| Formula | Space group | System | Method | Remark | Result |
|---|---|---|---|---|---|
| amorphous multicomponent oxide with In, Ga and Zn cations in a mole ratio of 5:1:3 | - | H atom (neighbours Ga at 1.68 Å (which has 3 O), In at 2.13 Å (5 O); nearest O at 2.74 and 2.75 Å) at an O vacancy holding one H (charge 0; as H on metal; the missing O was bonded to 2 In, 1 Ga and 1 Zn; nearest metals Ga at 2.0 Å, In at 2.1 Å, In at 2.2 Å, Zn at 2.4 Å and In at 3.4 Å) | r²SCAN | not checked against measurements; a learned potential made the glass; this form is never the stable one in HSE06 | ¹H isotropic hyperfine coupling constant 86.3 MHz; principal value of A(¹H) with the smallest magnitude 80.6 MHz; principal hyperfine parameter Aii of ¹H (second largest in magnitude) 82.7 MHz; largest-magnitude principal value of the ¹H hyperfine tensor 95.6 MHz |
| NH3-induced splitting of the Si–N bond in a water-solvated silicon nitride cluster (Si(NH2)2F-NHSiH3) | - | 3 further explicit waters, etchant at 1 mol/L, associative path | ωB97M-V/C-PCM//B3LYP-D4 | this method missed its lab check; probably overstates the barrier, as another protonated group would leave first; ωB97M-V's Si-N barriers are far below those from measured etch rates | activation free energy at 25 °C (largest rise from the reactants or any earlier minimum) 98.9 kJ mol⁻¹; log10 of the Eyring rate constant per bond (s⁻¹) at 25 °C and 1 M etchant -4.5 |
| wurtzite AlN with Zn on 12.5% of the cation sites and Si on 12.5% of the cation sites | - | stress-free, one quasi-random Al36Zn6Si6N48 cell, uniform polarization reversal through the layered hexagonal structure | HSE06 on r2SCAN+rVV10 geometries | not checked against measurements | polarization reversal barrier 284.1 meV per formula unit |
| NH3* + Br* → NH2* + HBr* on the Si-terminated C49-TiSi2(021) surface (lattice parameters a < c < b) | - | - | harmonic transition-state theory on r2SCAN+rVV10//rev-vdW-DF2 | the same calculation in rev-vdW-DF2 missed its lab check on barriers | log10 of the forward rate coefficient in s⁻¹ per surface site at 200 °C, for unit coverages of the reactants 2.5; log10 of the forward rate coefficient in s⁻¹ per surface site at 300 °C, for unit coverages of the reactants 4.3; log10 of the forward rate coefficient in s⁻¹ per surface site at 400 °C, for unit coverages of the reactants 5.6; log10(k_rev/s⁻¹) at 300 °C, per site at unit coverages 8.9 |
| model native oxide of W: a-WO3, 4.1 OH nm⁻² | - | reaction O-H* + hexyne → O-(hexyne·H)* (hexyne = 3-hexyne), 1.46 nm² cell | HSE06-D3(BJ)//r2SCAN+rVV10 | not checked against measurements; one patch of a glass that a learned potential made | E(adsorbed products) − E(separated reactants), with the surface annealed -1.91 eV |
| amorphous Ga2O3 (a-Ga2O3) | - | O atom (bonded to 2 Ga at 1.77 to 1.80 Å), defect-free, quenched sample 1 | HSE06 on r2SCAN geometries | such values missed their lab check; a learned potential made the glass | ¹⁷O quadrupolar coupling constant C_Q -7.59 MHz |
| La3Ru8B6 | Fmmm, #69 | r2SCAN structure, axes a < b < c | r2SCAN + spin-orbit coupling + Boltzmann transport with a constant mean free path | not checked against measurements | orbital magnetoresistance with the field perpendicular to the current (three-axis average, field × mean free path = 100 T nm) 3.1 %; orbital magnetoresistance with the field perpendicular to the current (three-axis average, field × mean free path = 1000 T nm) 63 %; orbital Δρ/ρ (B ∥ I, three-axis average, Bℓ = 100 T nm) 1.1 %; orbital Δρ/ρ (B ∥ I, three-axis average, Bℓ = 1000 T nm) 16 % |
| gas-phase dissociative ionization e⁻ + Ir(C5Me5)(C2H4)2 → Ir(C2H4)2 + C5Me5⁺ + 2 e⁻ | - | - | r2SCAN-D4//ωB97X-D3(BJ) | not checked against measurements | thermodynamic energy threshold E_thr at 0 K 10.23 eV |
| the reaction C2* → 2 C* on Si-terminated HfSi(210) (axes b < c < a) | - | - | optB88-vdW//rev-vdW-DF2 | not checked against measurements; the surface itself rearranges | energy change of the surface reaction, each species adsorbed on its own 1.14 eV |
| amorphous ternary oxide containing indium and gallium in a mole ratio of 3 to 1 | - | O atom (bonded to 1 In and 2 Ga; 3.04 Å from the defect) at an O vacancy (charge 0; the missing O was bonded to 1 In and 2 Ga; nearest metals Ga at 1.6 Å, Ga at 1.9 Å, In at 2.0 Å, Ga at 3.2 Å and In at 3.2 Å) | LAK on r2SCAN geometries | such values missed their lab check; a learned potential made the glass | ¹⁷O quadrupolar coupling constant C_Q 4.01 MHz |
| aqueous cleavage of the Si-Si bond of Si(OH)-Si across the dimer of a nine-atom cage cut from Si(100) and capped with H (a cluster model of silicon) by water | - | 3 further explicit waters, in pure water, direct path with no adduct | r2SCAN-D4/SMD//B3LYP-D4 | this method missed its lab check | ΔG of the reactant complex vs. separated reactants (25 °C) 6.6 kJ mol⁻¹; G(TS1) − G(separated reactants) for Si–O formation, Si–Si cleavage and H transfer at 25 °C 66.6 kJ mol⁻¹; ΔG of the intermediate vs. separated reactants (bond broken, new group bound to the center, 25 °C) 50.0 kJ mol⁻¹; ΔG(TS2, 2 H transfers) vs. separated reactants at 25 °C 45.0 kJ mol⁻¹; relative Gibbs energy of the post-reaction complex (25 °C, separated reactants as zero) -73.9 kJ mol⁻¹ |
| non-crystalline Si4O5N2 | - | one CH4 molecule, at one cell's bottleneck, in a ring of 6 Si, 1 N and 5 O atoms, centred 1.97 Å from the nearest atom of the undisturbed glass, closest contact H to N 2.04 Å | rev-vdW-DF2 on r2SCAN+rVV10 geometries | not checked against measurements; a learned potential made the glass | permeation energy barrier ΔE_perm (top of the easiest pathway through the glass, with the free gas as zero) 2.79 eV; diffusion barrier (highest point on the lowest-barrier path through the glass, relative to the lowest-energy site) 3.06 eV |